Simulation summary

rev-vdW-DF2 run on adsorbed AlI₃ on Al₃Sc(111) (mixed Al/Sc termination, Al precoverage 16.4 nm⁻²), simulation cell of 1.16 nm² in the surface plane (remark: this method missed its lab check on clean surfaces; the surface itself rearranges; the layer rearranges into a lower form than its reference; an adsorbed state may be short-lived) finished: adsorption energy (negative if bound) = -2.36 eV, change in adsorption energy from the clean surface (positive if weaker) = 0.17 eV
DFT-r2SCAN run on alpha-GaN, F-for-N substitution neighboring a Ca-for-Ga substitution, charge +1, atom: F with 3 Ga at 2.13 to 2.23 Å and 1 Ca at 2.22 Å, part of the defect finished: Bader charge of F (ground state) = -0.83 e
PBEsol on HSE06 geometries run on monoclinic Ga₂O₃, W-for-Ga substitution, charge 0, spin 3/2, on the Ga site with 6 O at a mean 2.00 Å, about Cs symmetry, nucleus: Ga with 6 O at 1.92 to 2.08 Å, 3.1 Å from the atom with the most spin, mean of 2 alike (remark: the isotropic part lacks core polarization) finished: isotropic ⁶⁹Ga hyperfine coupling a = 111 MHz, axial ⁶⁹Ga hyperfine coupling b (A∥ = a + 2b) = 0.92 MHz
DFT-HSE06 run on MgZnO₂ [No. 26], K-for-Mg substitution, alloy with an ordered atomic arrangement (remark: a further charge may be stable; not checked against measurements) finished: highest stable charge = 1 e, lowest stable charge = -1 e
harmonic transition-state theory on RPBE//rev-vdW-DF2 run on elementary step HCOOH* → HCO* + OH* over Ir(111) in the presence of 2.9 preadsorbed PF₃ species per nm², simulation cell of 1.03 nm² in the surface plane finished: log10 of the forward rate constant in s⁻¹ (200 °C) = 3.8, log10 of the forward rate constant in s⁻¹ (300 °C) = 5.2, log10 of the forward rate constant in s⁻¹ (400 °C) = 6.2, log10 of the backward rate constant in s⁻¹ (300 °C, per site at unit coverages) = 10.0
LDA + Kubo-Greenwood on PBEsol geometries run on Al [No. 225], randomly distributed substitutional Re on Al sites, defect-to-lattice-site ratio 2.9:100, frozen ions, orientationally averaged finished: residual resistivity = 19.0 μΩ cm, residual resistivity per defect concentration = 6.6 μΩ cm per % of sites
ωB97M-V/SMD//B3LYP-D4 run on wet-etch step in which aqueous HF₂⁻ breaks the Si-H bond of the silicon model cluster SiH(SiH₃)(OH)-H, plus 3 explicit H2O, etchant conc. 1 M, proceeding associatively (remark: this method missed its lab check) finished: Gibbs energy barrier at 25 °C (largest rise from the reactants or any minimum reached first) = 54.3 kJ/mol, log10 of the Eyring rate per bond in s⁻¹ (25 °C, 1 mol/L of etchant) = 3.3, log10 of the second-order Eyring rate constant per bond in L mol⁻¹ s⁻¹ (25 °C, dilute limit) = 3.3
DFT-r2SCAN run on TaN [No. 189], Ar bound to the Ta vacancy, lowest-energy Ta site (remark: not checked against measurements; the small cell strains the interstitial, raising its energy; includes the vacancy's move to another kind of site) finished: log10 of the vacancies per host atom needed to trap half of the Ar (100 °C) = -98.7, log10 of the vacancies per host atom needed to trap half of the Ar (400 °C) = -55.1, log10 of the vacancies per host atom needed to trap half of the Ar (800 °C) = -34.9
RPBE run on a 5-atom Nb cluster on Ag(111), unreacted with the surface (remark: the same calculation in r2SCAN+rVV10 missed its lab check) finished: energy of the heaped or upright form less the flat-lying form = -0.36 eV
harmonic transition-state theory on RPBE//rev-vdW-DF2 run on reaction Rh(EtCp)(cod)* → Rh(EtCp)* + cod* on Rh(111) precovered with 10.2 H per nm², 1.57 nm² cell, cod: 1,5-cyclooctadiene (remark: DFT didn't follow the whole path; may be too fast, as any rise to the separated fragments isn't counted; the reactant is unbound in this method, so this means little) finished: log10 of the forward rate constant in s⁻¹ (200 °C) = -5.3, log10 of the forward rate constant in s⁻¹ (300 °C) = -2.0, log10 of the forward rate constant in s⁻¹ (400 °C) = 0.3
DFT (LDA) run on B1-phase Zn₀.₆₇Mg₀.₃₃O with Sc occupying 8.33% of the cation sites and 4.17% of the cation sites vacant for charge compensation, fully relaxed, single Zn₂₆Mg₁₆Sc₄O₄₈ SQS (remark: not checked against measurements) finished: lattice constant a = 4.209 Å
ωB97X-D3(BJ) run on gaseous YCl2(NEt2)⁺, doublet, cation of: dichloro(diethylamido)yttrium finished: zero-point energy = 3.791 eV